{"formula": "quartz (silicon(IV) oxide)", "sg": "P3221", "case": "Zr substitutional on Si paired with a Cu interstitial defect, charge +2, spin 1/2, about C1 symmetry, nucleus: Cu with 4 O at 1.88 to 2.28 Å, part of the defect and with the most spin", "xc": "HSE", "site spin magnetisation (Voronoi-cell integration) [electrons]": 0.776, "s-projected spin magnetization within the atom's PAW sphere [electrons]": 0.019, "p-projected spin magnetization within the atom's PAW sphere [electrons]": 0.001, "N_d↑ − N_d↓ in the atom's PAW sphere [electrons]": 0.758}
{"formula": "one H atom on suspended monolayer hexagonal BN with a 21.8° tilt boundary composed of pentagon and heptagon rings that has B–B bonds", "case": "the defect, once relaxed, is different on its two sides, one of which is termed upper", "xc": "r²SCAN+rVV10", "remark": "barely checked against measurements", "energy required to remove the atom from its most stable site to the free-atom state [eV]": 1.52, "relative energy at the most stable site, ½ H2 reference [eV]": 0.81, "deepest-site energy referenced to an adatom on the defect-free sheet [eV]": -1.45}
{"formula": "bond-breaking step that turns adsorbed SiH2I into adsorbed SiHI plus hydrogen adatom on Si/Ti-terminated Ti5Si3(0001)", "xc": "r²SCAN+rVV10//rev-vdW-DF2", "remark": "the same calculation in rev-vdW-DF2 missed its lab check; run without spin, with rev-vdW-DF2's change with spin added; the program warned about an electronic state", "energy barrier for the surface reaction from the adsorbed initial state [eV]": 0.52}
{"formula": "CH2 adsorbed on Ru(0001) precovered with 11.8 F per nm²", "case": "1.02 nm² cell", "xc": "optB88-vdW//rev-vdW-DF2", "remark": "the same calculation in rev-vdW-DF2 missed its lab check on clean surfaces", "reaction energy of formation from gaseous CH4 and gaseous H2 [eV]": 1.39, "weakening of adsorption relative to the clean surface (positive if weaker) [eV]": 0.88}
{"formula": "clean NiSi(010) (Pnma setting, b the shortest axis)", "case": "surface Si atom (bonded to 4 Ni and Si, and to P of the adsorbate; 0.1 Å above the adsorbate-free surface's top heavy atom; one of 2 alike) beside intact adsorbed PCl3, 0.89 nm⁻² coverage", "xc": "r²SCAN ΔSCF on r²SCAN+rVV10 geometries", "remark": "its lab check passed, but had no case like this; the thin slab distorts; the surface is metastable, as it has a lower form; at best metastable, as a reacted form is lower", "binding energy of the Si 2p3/2 photoemission line (zero at the Fermi level, calibrated using one measured line) [eV]": 99.39, "E_B(Si 2p3/2) − E_B(substrate Si 2p3/2) [eV]": -0.17, "initial-state contribution to the substrate-referenced silicon 2p3/2 binding-energy shift [eV]": -0.15, "Si 2p3/2 final-state shift vs. the substrate line [eV]": -0.02}
{"formula": "vitreous TeO2", "case": "reaction Te-O + H2O → Te-OH + H-O of one molecule with one Te-O bond, for one representative 2.13 Å Te–O bond, attacked Te coordinated by 4 O, leaving O by 2 Te, Te–O–Te angle 132°", "xc": "rev-vdW-DF2 on r²SCAN+rVV10 geometries", "remark": "barely checked against measurements; a learned potential made the glass; other bonds change too; probably about 0.2 eV too low, to judge by coupled cluster on molecules", "reaction barrier measured from the molecule's most stable state beside the bond [eV]": 1.33}
{"formula": "NH2/NH-terminated β-Si3N4(0001) (6.0 NH2/nm², 6.0 NH/nm²)", "case": "etch step (*N)2(*NH)Si(CF3) + HF(g) + H2O(g) → (*N)2SiF(CF3) + *NH2 + H2O(g) (HF breaking the Si-N back bond (to *NH), with H2O as the proton's relay), in-plane cell area of 1.50 nm²", "xc": "HSE06-D3(BJ)//r²SCAN+rVV10", "remark": "not checked against measurements; the path runs on past a lower adduct", "energy of the separated products relative to the separated reactants [eV]": 1.34, "ΔE_rxn from isolated reactants to adsorbed products (before desorption) [eV]": 0.97, "desorption energy of the gas-phase product [eV]": 0.37}
{"formula": "Al2O3/In0.5Ga0.5As(001) stack (As-terminated substrate)", "case": "added F atom (bonded to 1 Al at 1.71 Å; 0.8 Å into the amorphous Al2O3 from the interface) at an As dangling bond (backed by one As, one Ga and one In) with added F (charge -1; spin moment 1 μB; 0.2 Å into the In0.5Ga0.5As from the interface) in a stack", "xc": "HSE06 ΔSCF", "remark": "atoms' shifts narrowly missed their lab check; one small model of the interface; the alloy is an ordered stand-in; the mean of any spin-split line; the passivant doesn't stay bonded at the defect; the defect has rebonded away from its first site", "fluorine 1s core-electron binding energy (ref. In0.5Ga0.5As VBM, single-line experimental calibration) [eV]": 683.26}
{"formula": "(2×1) Si(100) with one hydrogen atom chemisorbed on each atom of the surface dimers", "case": "etch step (*Si)2(*SiH)Si• + Cl2(g) → (*Si)2(*SiH)SiCl + Cl(g) (the dangling bond taking Cl from Cl2), in-plane cell area of 1.18 nm²", "xc": "r²SCAN+rVV10", "remark": "this method missed its lab check on barriers; other bonds change too; semilocal DFT tends to lower or remove radicals' barriers", "reverse activation energy relative to the adsorbed products [eV]": 3.39, "overall activation energy (maximum energy rise from any state to any later state, desorption included) [eV]": 1.89}
{"formula": "free-standing Hf0.5Zr0.5O2 slab (parent phase: antipolar orthorhombic Pbca, orientation: (010), cation layers: 5)", "case": "indexed with a = 10.0 Å, b = 5.2 Å, c = 5.1 Å, alternating Hf/Zr layers, no adsorbates", "xc": "r²SCAN on r²SCAN+rVV10 geometries", "remark": "not checked against measurements; it may have no barrier to the lower form; only metastable", "surface energy γ (mean of both faces) [J/m^2]": 1.82, "E_rel (reference: bulk monoclinic P21/c) [meV per cation]": 617.4, "absolute difference in E_vac between the top and bottom surfaces [eV]": 0.88}
{"formula": "SiCl3* → SiCl2* + Cl* on δ-Ni2Si(100) (b < a < c), Ni-terminated, 13.4 Si nm⁻² precoverage", "case": "A = 1.05 nm²", "xc": "rev-vdW-DF2", "remark": "this method missed its lab check on clean surfaces' barriers; the barrier may be too high, as the path starts above the reactants' lowest state; the saddle has no imaginary mode on a rigid slab; the surface itself rearranges", "ΔE_TS relative to the clean surface (gas-phase reference for both) [eV]": 0.80}
{"formula": "acetylacetone (Hacac) adsorbed on the Ir(100) surface", "case": "Hacac: acetylacetone (enol)", "xc": "r²SCAN+rVV10//rev-vdW-DF2", "remark": "the same calculation in rev-vdW-DF2 missed its lab check", "adsorption energy, with more negative values meaning stronger binding [eV]": -2.75, "formation energy taking CH4(g), H2O(g) and H2(g) as reference states [eV]": 3.28}
{"formula": "splitting of surface-bound SiH2Cl2 into adsorbed SiHCl2 and one hydrogen adatom on the silicon-terminated (112) face of tetragonal WSi2 precovered with 6.4 bromine atoms per square nanometer", "case": "A = 1.24 nm²", "xc": "optB88-vdW//rev-vdW-DF2", "remark": "the same calculation in rev-vdW-DF2 missed its lab check on clean surfaces' barriers; the layer has a lower arrangement that the search missed; the barrier may be too high, as the path starts above the reactants' lowest state; the surface itself rearranges; the layer rearranges into a higher form than its reference, and a lower one may exist", "apparent activation barrier, referenced to the gas-phase reactant [eV]": 1.18}
{"formula": "monoclinic zirconium(IV) oxide", "sg": "P21/c", "case": "Hf substitutional on Zr paired with a Nb substitutional on Zr, charge -1, spin 1, about C1 symmetry, nucleus: O with 3 Zr at 2.14 to 2.22 Å and 1 Nb at 2.27 Å, 2.27 Å from the atom with the most spin", "xc": "PBEsol on HSE06 geometries", "isotropic ¹⁷O HFCC [MHz]": 1.94, "A_dip(¹⁷O) (A∥ = A_iso + 2A_dip) [MHz]": 1.01, "¹⁷O quadrupole coupling constant [MHz]": -1.33, "site spin magnetisation (Voronoi-cell integration) [electrons]": 0.046}
{"formula": "lone Co ad-atom on Zn(0001)", "xc": "transition-state theory on PBEsol with r²SCAN+rVV10's prefactor", "remark": "the same calculation in r2SCAN+rVV10 missed its lab check on barriers; the adatom is metastable, as it's lower once it enters or rearranges the surface; functionals disagree on its spin; the prefactor is assumed, and may be tenfold off", "exchange rate per path with a surface atom at 25 °C [s⁻¹]": 92, "exchange rate per path with a surface atom at 100 °C [s⁻¹]": 12000, "exchange rate per path with a surface atom at 250 °C [s⁻¹]": 3.1e+06, "exchange rate per path with a surface atom at 400 °C [s⁻¹]": 6.8e+07}
{"formula": "Ti-for-Al substitution at the coincidence-site-lattice interface of θ-CuAl2(001) (Al-terminated) and α-quartz SiO2(0001) (O-terminated)", "case": "on the most strongly compressed Al site, 1.08 nm²/solute, 3:5 matched surface cells, rotated 15°, SiO2 strained by 3.5%/-0.4%", "xc": "r²SCAN", "remark": "not checked against measurements; an idealized interface, with no sites tried inside the SiO2; the partner has distorted", "ΔE_seg from a substitutional site in bulk CuAl2 (negative = attractive) [eV]": -0.04}